First-principles data

[r2SCAN with HSE06 band edges] cubic Mg2Si, Si interstitial (Si_i) (remark: further charges may be stable): N_unpaired (q = +2) = 0.00, N_unpaired (q = +1) = 1, N_unpaired (q = 0) = 0.00
[r2SCAN on a learned potential's paths] hocartite (Ag2FeS4Sn), Ag vacancy hopping, ion charge: 1, path: the easiest: migration energy barrier = 0.45 eV